First-principles data

| Formula | Symmetry | Method | Result |
|---|---|---|---|
| Ba2Sr2Mo3O10 | I4/mmm | r²SCAN+rVV10 | volume 14 Å³ per atom |
| Ge1 Mn1 Pt1 | Pnma, #62 | r2SCAN | formation energy -0.5 eV per atom |
| delafossite AgCoO2 | R-3m | r2SCAN | shear modulus 58 GPa; Young's modulus 158 GPa |
| Rb2BaCaF6 | P21 | r2SCAN | calculated least direct gap 6.74 eV |